DFT results

Compound, Case, Functional, Remark, Transition level above valence band of Si (+1/0) [eV], Transition level above valence band of Si (0/-1) [eV]
B on Si's site near the interface of SiO2 on Si(001) (model 2), 0.6 Å into the amorphous SiO2 from interface 1, HSE06, one site in one model; this method missed its lab check, 0.27, 0.94